MgZnS2 in P-4m2, donors: 5, acceptors: 5, bias: 0.3, share: 32 / HSE06's form (at 32% exact exchange) with spin-orbit coupling, on the junction's k-mesh / calculated E_g of the junction material (with SOC): 4.12 eV
PtIn6Ge2O9 in Fm-3m, donors: 40, acceptors: 10, bias: 0.3, permittivity: 13.4 / HSE06 with spin-orbit coupling, on the junction's k-mesh / calculated E_g of the junction material (with SOC): 2.48 eV
ZnInAsSe in Pmn21, donors: 5, acceptors: 5, bias: 0.3 / HSE06 with spin-orbit coupling, on the junction's k-mesh / calculated E_g of the junction material (with SOC): 1.04 eV
Sr2SbH in P4/nmm / HSE06 with spin-orbit coupling, on the junction's k-mesh / calculated E_g of the junction material (with SOC): 1.32 eV
LiInGeO4 in Pnma / HSE06 with spin-orbit coupling, on the junction's k-mesh / calculated E_g of the junction material (with SOC): 4.26 eV
wurtzite ZnO in P63mc / HSE06 with spin-orbit coupling, on the junction's k-mesh / calculated E_g of the junction material (with SOC): 2.52 eV
LiCuIn2Se4 in I-4 / HSE06 with spin-orbit coupling, on the junction's k-mesh / calculated E_g of the junction material (with SOC): 1.44 eV
hexagonal gallium telluride / HSE06 with spin-orbit coupling, on the junction's k-mesh / calculated E_g of the junction material (with SOC): 0.76 eV
Bi2Sb2Te3Se3 in R3m / HSE06 with spin-orbit coupling, on the junction's k-mesh / calculated E_g of the junction material (with SOC): 0.05 eV
Mg2GaSbN4 in Pc, donors: 5, acceptors: 5, bias: 0.3 / HSE06 with spin-orbit coupling, on the junction's k-mesh / calculated E_g of the junction material (with SOC): 2.89 eV
K2NiP2 in Cmcm / HSE06 with spin-orbit coupling, on the junction's k-mesh / calculated E_g of the junction material (with SOC): 1.91 eV
LiSi2P3 in Cc / HSE06 with spin-orbit coupling, on the junction's k-mesh / calculated E_g of the junction material (with SOC): 1.46 eV
defect chalcopyrite zinc gallium selenide / HSE06 with spin-orbit coupling, on the junction's k-mesh / calculated E_g of the junction material (with SOC): 2.42 eV
CdBeTe2 in Pna2_1 / HSE06 with spin-orbit coupling, on the junction's k-mesh / calculated E_g of the junction material (with SOC): 2.41 eV
Mg2OS in Pmmn / HSE06 with spin-orbit coupling, on the junction's k-mesh / calculated E_g of the junction material (with SOC): 4.36 eV
Ag3Zn2SbO6 in R-3c, plane: (0 0 1), donors: 10, acceptors: 10, bias: 0.3, permittivity: 2.01 / HSE06 with spin-orbit coupling, on the junction's k-mesh / calculated E_g of the junction material (with SOC): 1.78 eV
chalcopyrite magnesium silicon arsenide in I-42d / HSE06 with spin-orbit coupling, on the junction's k-mesh / calculated E_g of the junction material (with SOC): 1.76 eV
GaN (gallium nitride) / HSE06 with spin-orbit coupling, on the junction's k-mesh / calculated E_g of the junction material (with SOC): 3.19 eV
InAsSe in Cmc2_1, donors: 5, acceptors: 5, bias: 0.3 / HSE06 with spin-orbit coupling, on the junction's k-mesh / calculated E_g of the junction material (with SOC): 1.54 eV
Cu2InAlSe4 in I-4 / HSE06 with spin-orbit coupling, on the junction's k-mesh / calculated E_g of the junction material (with SOC): 1.39 eV